Computed values

NbV2Mo in Pmma was studied in DFT (r2SCAN), where its mean atomic volume equals 15.0 Å³ per atom.
Within DFT (r2SCAN), Sr2PtGa3Al4 in P-4m2 is found to have a mean atomic volume of 20.6 Å³ per atom.
Within r2SCAN+U, Li₄FeSnO₆ in C2 is found to have a mean atomic volume of 9.2 Å³ per atom.
K₂PuBr₄Cl₂ in C2/m was studied in r2SCAN+rVV10, where its mean atomic volume equals 32.2 Å³ per atom.
Mg₈IrIn₂ in Immm was studied in DFT (r2SCAN), where its mean atomic volume equals 21.0 Å³ per atom.
Within r2SCAN+rVV10, Tl₅AsSe₄Br₂ in Amm2 is found to have a mean atomic volume of 32.2 Å³ per atom.
Within r2SCAN+U+rVV10, FeSCl₇ in P2₁/c is found to have a mean atomic volume of 27.9 Å³ per atom.
HfCuAl in P-62m was studied in DFT (r2SCAN), where its mean atomic volume equals 16.1 Å³ per atom.